Computed values

Task: estimate the PBEsol result for cubic RhFe3 (No. 225).
Answer: elastic constant C12 158.8 GPa, elastic constant C44 110.4 GPa, largest spin moment on one atom 2.795 μB, Poisson's ratio (Hill average) 0.306, longitudinal speed of sound in a polycrystal 5.932 km/s and transverse speed of sound in a polycrystal 3.136 km/s

Q: What does PBEsol give for ScPd2Co (P4/mmm)?
A: The elastic constant C12 is 133.0 GPa, the elastic constant C13 is 135.7 GPa, the elastic constant C33 is 234.5 GPa, the elastic constant C44 is 96.71 GPa, the largest spin moment on one atom is 1.518 μB and the magnetocrystalline anisotropy (positive for an easy axis) is 0.000 meV/atom.

Task: estimate the r2SCAN result for tetragonal AlCoRuV (No. 99).
Answer: elastic constant C12 142.4 GPa, elastic constant C13 143.8 GPa, elastic constant C33 322.8 GPa, elastic constant C44 121.6 GPa, largest spin moment on one atom 1.094 μB and Poisson's ratio (Hill average) 0.264

Q: What does r2SCAN give for Heusler-type trimanganese silicide?
A: The elastic constant C12 is 143.6 GPa, the elastic constant C44 is 150.2 GPa, the largest spin moment on one atom is 3.117 μB and the Poisson's ratio (Hill average) is 0.326.
Experiment gives it an ordered moment of 2 μB (Heusler type, for Mn, Mn I site, approximate).

Q: What does r2SCAN give for cubic PbCo2Fe (No. 225) (with the lattice vectors of FeCo2Ga)?
A: The elastic constant C12 is 338.7 GPa, the elastic constant C44 is 165.2 GPa, the largest spin moment on one atom is 3.061 μB, the Poisson's ratio (Hill average) is 0.369, the longitudinal speed of sound in a polycrystal is 6.122 km/s and the transverse speed of sound in a polycrystal is 2.786 km/s.

Task: estimate the r2SCAN result for VCo2Ga (Fm-3m).
Answer: elastic constant C12 166.6 GPa, elastic constant C44 149.9 GPa, largest spin moment on one atom 1.112 μB, Poisson's ratio (Hill average) 0.281, longitudinal speed of sound in a polycrystal 6.473 km/s and transverse speed of sound in a polycrystal 3.572 km/s

Q: What does LDA give for cubic IrMnMoGe (No. 216)?
A: The elastic constant C12 is 214.8 GPa, the elastic constant C44 is 118.9 GPa, the largest spin moment on one atom is 2.525 μB, the magnetocrystalline anisotropy (positive for an easy axis) is 0.000 meV/atom, the magnetocrystalline anisotropy per volume (positive for an easy axis) is 0.000 MJ/m³ and the orbital moment of the most magnetic element is 0.068 μB.

Task: estimate the r2SCAN result for tetragonal PtCo2Nb (No. 123).
Answer: elastic constant C12 185.4 GPa, elastic constant C13 171.8 GPa, elastic constant C33 348.8 GPa, elastic constant C44 172.5 GPa, largest spin moment on one atom 0.803 μB and Poisson's ratio (Hill average) 0.261